With transition-state theory on ωB97M-V//PBE0-D3(BJ), we obtain for the gas-phase reaction GaI3 + H2S → GaI2(SH) + HI (remark: not checked against measurements; the barrier from the reactants' complex may be much higher) a log10 of the rate per molecule in s⁻¹ under 100 Pa of the co-reactant (200 °C) of -1.8, a log10 of the rate per molecule in s⁻¹ under 100 Pa of the co-reactant (300 °C) of -1.0 and a log10 of the rate per molecule in s⁻¹ under 100 Pa of the co-reactant (400 °C) of -0.5.